DFT results

Task: estimate the rSCAN result for Au6 Cr1 In1 [P4/mmm, No. 123] (spin-polarized, FM) (remark: doubtful: it includes the strain energy of another functional's geometry).
Answer: formation energy from the elements -0.08 eV atom⁻¹

Q: What does r2SCAN give for Sr2RuCuZn6 [C2/m]?
A: The formation energy from the elements is -0.18 eV atom⁻¹.

Q: What does PBEsol give for In2 N3 Ti1 [Cmmm, No. 65]?
A: The formation energy from the elements is -0.27 eV atom⁻¹.

Task: estimate the LDA result for Ca1 I4 Tl2 [C2/m, No. 12].
Answer: formation energy from the elements -1.45 eV atom⁻¹

In experiments on Cu3P (P63cm), the formation enthalpy is -36.2 kcal/mol (298 K).
Q: What does HSE06 give for copper(I) phosphide [Pm$\bar{3}$m, No. 221]?
A: The formation energy from the elements is 0.08 eV atom⁻¹.

Q: What does MS1 give for C5 Hf4 Si1 [R3m, No. 160] (remark: doubtful: it includes the strain energy of another functional's geometry)?
A: The formation energy from the elements is 0.30 eV atom⁻¹.

Task: estimate the SCAN+rVV10 result for ZrPtGe2 [P4/nmm].
Answer: formation energy from the elements -0.79 eV atom⁻¹

Q: What does SevenNet-l3i5+D3(BJ) (machine-learned potential) give for C6H9AlF3NO [P21/c]?
A: The formation energy from the elements is -0.84 eV atom⁻¹.

Q: What does PET-OMat-S (machine-learned potential) give for Ti2Ni7 [Fmmm]?
A: The formation energy from the elements is -0.33 eV atom⁻¹.

Q: What does PET-OMat-S (machine-learned potential) give for Cr1 Fe2 Mn1 Zr2 [Cmcm, No. 63]?
A: The formation energy from the elements is -0.18 eV atom⁻¹.

Q: What does r2SCAN give for Li2TaNbO6 [R3]?
A: The formation energy from the elements is -2.87 eV atom⁻¹.

Q: What does HSE06 give for As1 Au1 Se1 [P2$_{1}$/m, No. 11] (remark: doubtful: it includes the strain energy of another functional's geometry)?
A: The formation energy from the elements is 0.11 eV atom⁻¹.

Task: estimate the PBEsol result for Cu2 H1 P1 Se4 [P1, No. 1].
Answer: formation energy from the elements -0.09 eV atom⁻¹

Q: What does r2SCAN+rVV10 give for Au4 Li1 [Immm, No. 71]?
A: The formation energy from the elements is -0.23 eV atom⁻¹.

Task: estimate the PBEsol result for Zr3AlC [Pm-3m].
Answer: formation energy from the elements -0.59 eV atom⁻¹

Task: estimate the vdW-DF-cx result for Pt1 Si1 Ta1 [Cmcm, No. 63].
Answer: formation energy from the elements -0.54 eV atom⁻¹

Task: estimate the r2SCAN result for neodymium cuprate [I4/mmm, No. 139].
Answer: formation energy from the elements -2.76 eV atom⁻¹

Q: What does LDA give for Ge4 Sb2 Se7 [R$\bar{3}$m, No. 166] (remark: doubtful: it includes the strain energy of another functional's geometry)?
A: The formation energy from the elements is -0.28 eV atom⁻¹.

Q: What does HSE06 give for YTlB2O6 [R-3]?
A: The formation energy from the elements is -2.46 eV atom⁻¹.

Q: What does PET-OMat-S (machine-learned potential) give for Ca1 Co2 La1 Si4 [Amm2, No. 38]?
A: The formation energy from the elements is -0.62 eV atom⁻¹.

Task: estimate the r2SCAN+rVV10 result for Cu1 Pd2 Sn1 [P4/mmm, No. 123].
Answer: formation energy from the elements -0.38 eV atom⁻¹

Task: estimate the HSE06 result for Ca1 Co1 La2 O12 Sr1 Te2 [R3, No. 146].
Answer: formation energy from the elements -2.30 eV atom⁻¹

Q: What does MACE-MPA-0 (machine-learned potential) give for In2 O1 Ti6 [P$\bar{3}$m1, No. 164] (P$\bar{3}$m1 starting geometry)?
A: The formation energy from the elements is -0.77 eV atom⁻¹.

Task: estimate the PBEsol result for Cd1 Pb1 Se4 Sn2 [P2, No. 3].
Answer: formation energy from the elements -0.46 eV atom⁻¹